Formula & Symmetry & System & Theory & Result \\
\hline
CaSn2Sb2 & R-3m & - & r2SCAN & ρ_calc 5.57 g cm⁻³; signed distance to the hull of all other phases (positive above) -5 meV atom⁻¹; E_coh 3.17 eV per atom; D(E_F) 0.06 per eV per atom \\
BaThO3 (barium thorate) & Pnma & (010) slab & r2SCAN+rVV10 & surface formation energy 1.0 J/m^2 \\